Computed values

| compound | symmetry | system | method | atomic volume [Å³/atom] |
|---|---|---|---|---|
| monoclinic InAg2 | Cm | biaxially strained by +2.4% in the (001) plane | r²SCAN | 19.5 |
| AlZr2C MAX phase | P63/mmc | - | SevenNet-0 (machine-learned potential) | 17.6 |